DFT results

Q: What does r2SCAN with HSE06 band edges give for the point defect N_O in Cd2BeO3 [Cmc21, #36] (site 8b at 0.14 0.19 0.55)?
A: The ε(1+/0) − Ev is 0.93 eV, the Ec − ε(1+/0) is 1.22 eV, the ε(0/1−) − Ev is 1.66 eV and the Ec − ε(0/1−) is 0.49 eV.

Q: What does r²SCAN give for the (110) surface of D03 Ta3W [Fm-3m] (ending in Ta3W over Ta3W)?
A: The E_vac − EF is 4.83 eV.

Q: What does r²SCAN give for the (100) surface of YbSn3 [Pm-3m] (ending in half a plane of Sn over YbSn)?
A: The mean tensile surface stress (τ11 + τ22)/2 is 0.7 N/m.

Q: What does r²SCAN give for VNiSi(1 0 0) [Pnma, #62] (terminated by V over Ni)?
A: The perpendicular relaxation of the outermost vanadium atoms away from the slab's central plane is -0.17 angstrom.